According to r2SCAN+D3(BJ), a substitutional hydrogen impurity at the oxygen site (H_O) (site 1 of 4) in VTaO5 (Pnma) (1 out of 20) has a substitution energy E_sub of 4.5 eV.

According to DFT-LDA, Y substituting for In in delafossite AgInO2 (R-3m) (1 in 7) (remark: doubtful: it includes the strain energy of another functional's geometry) has a substitution energy E_sub of -4.7 eV.

At the r2SCAN meta-GGA level, a substitutional gold impurity at the nickel site (AuNi) in NiHf4Si (I422) (1 out of 4) shows a substitution energy E_sub of 0.0 eV.

At the r2SCAN meta-GGA level, As substituting for Si in CrMnIrSi (F-43m) (1 in 8) shows a substitution energy E_sub of 1.5 eV.

At the r2SCAN meta-GGA level, Cr substituting for Ge in PdNiGe (P4/nmm) (1 in 8) shows a substitution energy E_sub of 2.2 eV.

At the r2SCAN meta-GGA level, Cd substituting for Ga (4-fold site) in Sc3RuCoGa4 (P3) (1 in 12) shows a substitution energy E_sub of 1.2 eV.

According to HSE06 hybrid DFT, Br substituting for Cl in SrO6Cl2 (Fdd2) (1 in 8) (remark: doubtful: it includes the strain energy of another functional's geometry) has a substitution energy E_sub of 0.7 eV.

According to r2SCAN meta-GGA, Hf substituting for Pd in L12 Pd3Sn (Pm-3m) (1 in 24) (remark: doubtful) has a substitution energy E_sub of -0.5 eV.